## a-In-Zn-O (cation ratio In:Zn = 5:1), Zn atom (bonded to 4 O; 3.99 Å from the defect) at an O vacancy (charge 0; the missing O was bonded to 3 In and 1 Zn; nearest metals In at 2.0 Å, In at 2.2 Å, In at 2.5 Å, Zn at 3.3 Å and In at 3.5 Å)
HSE06 on r2SCAN geometries results
remark: such values missed their lab check; a learned potential made the glass; it may ionize in a larger cell
⁶⁷Zn C_Q: 24.9 MHz

## a-In-Zn-O (cation ratio In:Zn = 2:1), Zn atom (bonded to 4 O; to 5 O without the defect; 2.35 Å from the defect) at an O vacancy (charge +2; the missing O was bonded to 4 In and 1 Zn; nearest metals In at 2.3 Å, In at 2.3 Å, Zn at 2.4 Å, In at 2.4 Å and In at 2.5 Å)
LAK on r2SCAN geometries results
remark: such values missed their lab check; a learned potential made the glass
⁶⁷Zn C_Q: 32.8 MHz

## amorphous multicomponent oxide with In, Ga and Zn cations in a mole ratio of 3:1:2, Zn atom (bonded to 4 O; 2.45 Å from the defect) at interstitial H (charge +1; as a hydroxyl; nearest metals Zn at 2.4 Å, Zn at 2.5 Å, Zn at 2.7 Å, Zn at 2.8 Å and Ga at 3.1 Å)
r²SCAN results
remark: such values missed their lab check; a learned potential made the glass
⁶⁷Zn C_Q: 23.8 MHz
ηQ: 0.64

## amorphous multicomponent oxide with In, Ga and Zn cations in a mole ratio of 5:1:6, Zn atom (bonded to 4 O; 3.19 Å from the defect) at interstitial H (charge -1; as H on metal; nearest metals Zn at 1.7 Å, Zn at 1.8 Å, Zn at 2.9 Å, Zn at 2.9 Å and In at 3.1 Å)
LAK on r2SCAN geometries results
remark: such values missed their lab check; a learned potential made the glass; usually not the lowest form at this charge
⁶⁷Zn C_Q: 20.0 MHz

## amorphous multicomponent oxide with In, Ga and Zn cations in a mole ratio of 2:3:1, Zn atom (bonded to 4 O; 3.18 Å from the defect) at interstitial H (charge -1; as H on metal; nearest metals In at 2.0 Å, In at 2.0 Å, Ga at 2.6 Å, Zn at 3.2 Å and In at 3.3 Å)
HSE06 on r2SCAN geometries results
remark: such values missed their lab check; a learned potential made the glass; usually not the lowest form at this charge
⁶⁷Zn C_Q: -22.3 MHz

## amorphous multicomponent oxide with In, Ga and Zn cations in a mole ratio of 1:3:6, Zn atom (bonded to 4 O; 3.63 Å from the defect) at an O vacancy holding one H (charge +1; as H on metal; the missing O was bonded to 4 Zn; nearest metals Zn at 1.8 Å, Zn at 2.1 Å, Zn at 2.7 Å, Zn at 2.8 Å and Ga at 3.5 Å)
LAK on r2SCAN geometries results
remark: such values missed their lab check; a learned potential made the glass
⁶⁷Zn C_Q: 28.3 MHz

## amorphous multicomponent oxide with In, Ga and Zn cations in a mole ratio of 1:1:4, Zn atom (bonded to 4 O; 2.35 Å from the defect) at an O vacancy holding one H (charge -1; as H on metal; the missing O was bonded to 1 In and 2 Zn; nearest metals Zn at 1.6 Å, Zn at 1.8 Å, In at 1.8 Å, Zn at 2.8 Å and In at 2.9 Å)
LAK on r2SCAN geometries results
remark: such values missed their lab check; a learned potential made the glass; metals trap two of the electrons, and in HSE06 such forms are almost never as stable as charge +1
⁶⁷Zn C_Q: 13.4 MHz

## amorphous In-Zn oxide (In:Zn = 1:5), Zn atom (bonded to 4 O at 1.93 to 2.00 Å), defect-free, quenched sample 4
r²SCAN results
remark: such values missed their lab check; a learned potential made the glass; the sign means little, as η is near 1
⁶⁷Zn C_Q: -16.5 MHz
ηQ: 0.91

## a-In-Zn-O (cation ratio In:Zn = 1:2), Zn atom (bonded to 4 O; 2.88 Å from the defect) at an O vacancy (charge +2; the missing O was bonded to 2 In and 2 Zn; nearest metals Zn at 1.7 Å, In at 2.2 Å, In at 2.3 Å, Zn at 2.9 Å and Zn at 3.2 Å)
HSE06 on r2SCAN geometries results
remark: such values missed their lab check; a learned potential made the glass
⁶⁷Zn C_Q: 25.7 MHz

## amorphous multicomponent oxide with In, Ga and Zn cations in a mole ratio of 3:1:1, Zn atom (neighbours O at 1.90, 1.91 and 1.94 Å; nearest metal In at 2.97 Å; 3.68 Å from the defect) at interstitial H (charge +1; as a hydroxyl; nearest metals Ga at 2.4 Å, In at 2.6 Å, In at 2.7 Å, Zn at 2.8 Å and In at 3.0 Å)
LAK on r2SCAN geometries results
remark: such values missed their lab check; a learned potential made the glass
⁶⁷Zn C_Q: 49.1 MHz
ηQ: 0.16

## a-Ga-Zn-O (cation ratio Ga:Zn = 5:1), Zn atom (bonded to 4 O; 3.04 Å from the defect) at interstitial H (charge +1; as a hydroxyl; nearest metals Ga at 2.4 Å, Ga at 2.5 Å, Ga at 2.5 Å, Zn at 3.0 Å and Ga at 3.1 Å)
LAK on r2SCAN geometries results
remark: such values missed their lab check; a learned potential made the glass
⁶⁷Zn C_Q: 16.3 MHz

## amorphous InGaZnO4, Zn atom (neighbours O at 1.83, 1.86 and 1.91 Å; nearest metal Ga at 2.94 Å; 2.4 Å from the defect) at an O vacancy (charge +2; the missing O was bonded to 4 Zn; nearest metals Zn at 2.3 Å, Zn at 2.4 Å, Zn at 2.4 Å, Zn at 3.3 Å and Zn at 3.4 Å)
r²SCAN results
remark: such values missed their lab check; a learned potential made the glass
⁶⁷Zn C_Q: 56.3 MHz
ηQ: 0.33

## amorphous multicomponent oxide with In, Ga and Zn cations in a mole ratio of 1:2:1, Zn atom (with a share of the trapped electrons; neighbours O at 1.94, 1.97 and 2.00 Å; nearest metal Ga at 2.51 Å; 1.54 Å from the defect) at an O vacancy (charge 0; the missing O was bonded to 2 In and 1 Ga; nearest metals Zn at 1.5 Å, Ga at 1.8 Å, In at 2.2 Å, In at 2.4 Å and In at 3.7 Å)
HSE06 on r2SCAN geometries results
remark: such values missed their lab check; a learned potential made the glass
⁶⁷Zn C_Q: 12.5 MHz
ηQ: 0.76

## amorphous multicomponent oxide with In, Ga and Zn cations in a mole ratio of 5:1:3, Zn atom (bonded to 5 O at 1.98 to 2.15 Å), defect-free quenched configuration #5
r²SCAN results
remark: such values missed their lab check; a learned potential made the glass
⁶⁷Zn C_Q: 21.8 MHz
ηQ: 0.57

## a-In-Zn-O (cation ratio In:Zn = 1:3), Zn atom (bonded to 4 O at 1.90 to 2.03 Å) (the 2nd highest in coupling of 4 such), defect-free quenched configuration #5
r²SCAN results
remark: such values missed their lab check; a learned potential made the glass
⁶⁷Zn C_Q: -18.8 MHz
ηQ: 0.54

## a-Ga-Zn-O (cation ratio Ga:Zn = 1:2), Zn atom (bonded to 4 O at 1.92 to 2.00 Å), defect-free quenched configuration #7
HSE06 on r2SCAN geometries results
remark: such values missed their lab check; a learned potential made the glass
⁶⁷Zn C_Q: 27.4 MHz

## amorphous Ga-Zn oxide (Ga:Zn = 1:5), Zn atom (bonded to 4 O; 3.96 Å from the defect) at an O vacancy holding one H (charge -1; as H on metal; the missing O was bonded to 2 Ga and 1 Zn; nearest metals Ga at 1.4 Å, Ga at 1.6 Å, Zn at 1.7 Å, Zn at 3.2 Å and Zn at 3.3 Å)
r²SCAN results
remark: such values missed their lab check; a learned potential made the glass; it may ionize in a larger cell; metals trap two of the electrons, and in HSE06 such forms are almost never as stable as charge +1; the sign means little, as η is near 1
⁶⁷Zn C_Q: -22.4 MHz
ηQ: 0.95

## amorphous multicomponent oxide with In, Ga and Zn cations in a mole ratio of 2:1:3, Zn atom (bonded to 4 O; 2.87 Å from the defect) at interstitial H (charge -1; as H on metal; nearest metals Zn at 1.5 Å, Zn at 1.8 Å, Zn at 1.9 Å, Zn at 2.9 Å and Zn at 3.4 Å)
HSE06 on r2SCAN geometries results
remark: such values missed their lab check; a learned potential made the glass; usually not the lowest form at this charge; includes a lasting rearrangement of the glass; the sign means little, as η is near 1
⁶⁷Zn C_Q: -15.2 MHz

## amorphous multicomponent oxide with In, Ga and Zn cations in a mole ratio of 2:1:2, Zn atom (neighbours O at 1.92, 1.96, 1.98 and 2.04 Å; nearest metal Ga at 3.25 Å; 3.1 Å from the defect) at interstitial H (charge +1; as a hydroxyl; nearest metals Zn at 2.4 Å, In at 2.7 Å, In at 2.7 Å, In at 2.8 Å and Zn at 2.9 Å)
r²SCAN results
remark: such values missed their lab check; a learned potential made the glass
⁶⁷Zn C_Q: -13.5 MHz
ηQ: 0.19

## amorphous multicomponent oxide with In, Ga and Zn cations in a mole ratio of 3:2:1, Zn atom (bonded to 4 O; 3.92 Å from the defect) at interstitial H (charge -1; as a hydroxyl; nearest metals Ga at 2.5 Å, In at 2.6 Å, Zn at 2.6 Å, Zn at 3.0 Å and In at 3.1 Å)
HSE06 on r2SCAN geometries results
remark: such values missed their lab check; a learned potential made the glass; it may ionize in a larger cell; metals trap two of the electrons, and in HSE06 such forms are almost never as stable as charge +1; includes a lasting rearrangement of the glass
⁶⁷Zn C_Q: -22.6 MHz

## a-Ga-Zn-O (cation ratio Ga:Zn = 2:1), Zn atom (bonded to 4 O; 2.96 Å from the defect) at interstitial H (charge -1; as H on metal; nearest metals Ga at 1.6 Å, Zn at 2.5 Å, Zn at 3.0 Å, Zn at 3.1 Å and Zn at 3.2 Å)
LAK on r2SCAN geometries results
remark: such values missed their lab check; a learned potential made the glass; usually not the lowest form at this charge
⁶⁷Zn C_Q: 24.0 MHz

## amorphous In-Ga-Zn oxide (In:Ga:Zn = 1:3:2), Zn atom (bonded to 4 O at 1.94 to 2.03 Å), defect-free, quenched sample 8
HSE06 on r2SCAN geometries results
remark: such values missed their lab check; a learned potential made the glass
⁶⁷Zn C_Q: -9.5 MHz

## a-Ga-Zn-O (cation ratio Ga:Zn = 1:1), Zn atom (bonded to 5 O; 3.28 Å from the defect) at interstitial H (charge -1; as H on metal; nearest metals Ga at 1.6 Å, Ga at 2.5 Å, Zn at 2.7 Å, Ga at 2.8 Å and Zn at 3.0 Å)
r²SCAN results
remark: such values missed their lab check; a learned potential made the glass; usually not the lowest form at this charge; includes a lasting rearrangement of the glass
⁶⁷Zn C_Q: 30.1 MHz
ηQ: 0.57

## amorphous multicomponent oxide with In, Ga and Zn cations in a mole ratio of 10:1:1, Zn atom (bonded to 4 O; 3.78 Å from the defect) at an O vacancy with one H 2.5 Å away (charge -1; as H on metal; the missing O was bonded to 3 In and 1 Ga; the metals nearest to the vacant site are Ga at 1.6 Å, In at 2.1 Å, In at 2.2 Å, In at 2.4 Å and In at 3.6 Å)
LAK on r2SCAN geometries results
remark: such values missed their lab check; a learned potential made the glass; the structure isn't a minimum in HSE06; metals trap two of the electrons, and in HSE06 such forms are almost never as stable as charge +1
⁶⁷Zn C_Q: 27.5 MHz

## amorphous In-Ga-Zn oxide (In:Ga:Zn = 1:4:1), Zn atom (bonded to 5 O; 3.92 Å from the defect) at an O vacancy holding two H (charge 0; as two H on metals; the missing O was bonded to 3 Ga and 1 Zn; nearest metals Ga at 1.7 Å, Ga at 2.0 Å, Ga at 2.4 Å, Zn at 2.7 Å and Ga at 3.5 Å)
r²SCAN results
remark: such values missed their lab check; a learned potential made the glass; the sign means little, as η is near 1
⁶⁷Zn C_Q: -16.4 MHz
ηQ: 0.98

## amorphous multicomponent oxide with In, Ga and Zn cations in a mole ratio of 4:1:1, Zn atom (bonded to 4 O; 2.12 Å from the defect) at an O vacancy holding one H (charge +1; as H on metal; the missing O was bonded to 2 In, 1 Ga and 1 Zn; nearest metals Ga at 1.6 Å, Zn at 2.1 Å, In at 2.4 Å, In at 2.5 Å and Ga at 3.2 Å)
LAK on r2SCAN geometries results
remark: such values missed their lab check; a learned potential made the glass
⁶⁷Zn C_Q: -29.8 MHz

## amorphous multicomponent oxide with In, Ga and Zn cations in a mole ratio of 4:2:3, Zn atom (bonded to 4 O; to 5 O without the defect; 2.06 Å from the defect) at an O vacancy (charge 0; the missing O was bonded to 2 In and 2 Zn; nearest metals Zn at 1.8 Å, In at 1.9 Å, Zn at 2.1 Å, In at 2.4 Å and Ga at 3.4 Å)
HSE06 on r2SCAN geometries results
remark: such values missed their lab check; a learned potential made the glass
⁶⁷Zn C_Q: 24.4 MHz

## amorphous multicomponent oxide with In, Ga and Zn cations in a mole ratio of 1:1:2, Zn atom (bonded to 4 O; 3.83 Å from the defect) at interstitial H (charge -1; as H on metal; nearest metals Zn at 1.6 Å, In at 1.9 Å, Ga at 2.5 Å, Ga at 3.0 Å and Ga at 3.4 Å)
r²SCAN results
remark: such values missed their lab check; a learned potential made the glass; usually not the lowest form at this charge; includes a lasting rearrangement of the glass
⁶⁷Zn C_Q: -9.2 MHz
ηQ: 0.76